First-principles data

RbAg4Cl7 (Immm) was studied in r²SCAN+rVV10, where its interband ε2 (0.5 eV) equals 12, its interband ε2 (0.75 eV) equals 3.6, its interband ε2 (1 eV) equals 6.6, its interband ε2 (1.25 eV) equals 6.5, its interband ε2 (1.5 eV) equals 2.1 and its interband ε2 (2 eV) equals 0.87. Sc8AsSe4S3 (R-3m) was studied in r2SCAN meta-GGA, where its plasma frequency equals 3.63 eV, its rms Fermi velocity equals 4.47 ×10⁵ m/s, its resistivity times mean free path equals 18.0 ×10⁻¹⁶ Ω m², its lowest plasma frequency equals 2.86 eV, its highest plasma frequency equals 3.96 eV and its resistivity times mean free path along best axis equals 15.4 ×10⁻¹⁶ Ω m². Cs3Sb2(NO3)3F6 (C2/c) was studied in r2SCAN meta-GGA, where its distance to the next valence band equals 0.03 eV. Within r2SCAN meta-GGA, SmPdTl (P-62m) is found to have an electrons per atom (filled shells, Sm 5d) of 2.1, a band centre from the Fermi level (filled shells, Sm 5d) of -2.24 eV, an electrons per atom (filled shells, Pd 4d) of 9.3, a band centre from the Fermi level (filled shells, Pd 4d) of -3.16 eV, an electrons per atom (filled shells, Tl 6s) of 1.3 and a band centre from the Fermi level (filled shells, Tl 6s) of -6.94 eV. Within r2SCAN meta-GGA, Nb4W2Ge3C3 (C2/c) is found to have a nearest neighbours (W–C) of 2.11 Å, a nearest neighbours (Nb–C) of 2.20 Å and a nearest neighbours (W–Ge) of 2.68 Å. Ca2AgN (R3m) was studied in r2SCAN meta-GGA, where its formation energy equals -0.65 eV per atom. MgHf2Zr2 (C2/c) was studied in r2SCAN meta-GGA, where its formation energy equals 0.06 eV per atom. KPb2NpO6 (C2/m) was studied in r2SCAN meta-GGA, where its nearest neighbours (Np–O) equals 1.85 Å, its nearest neighbours (Pb–O) equals 2.35 Å and its nearest neighbours (K–O) equals 2.70 Å. Within r²SCAN+rVV10, C6H6ClO2PSn (P-1) is found to have an electron effective mass of 2.70 electron masses. Within r2SCAN meta-GGA, NbWMo (I4mm) is found to have a reflectance (450 nm) of 58 %, a reflectance (550 nm) of 55 %, a reflectance (633 nm) of 58 % and a reflectance (650 nm) of 59 %. Within r²SCAN+rVV10, RbTl2PbBr5 (Immm) is found to have a mean Bader charge (Rb) of 0.91 e, a mean Bader charge (Tl) of 0.70 e, a mean Bader charge (Pb) of 1.16 e and a mean Bader charge (Br) of -0.69 e. V12Au3Si (Pmmm) was studied in r2SCAN meta-GGA, where its largest spin moment within a sphere equals 1.21 μB and its best other order less best altermagnet equals -6.6 meV per magnetic atom.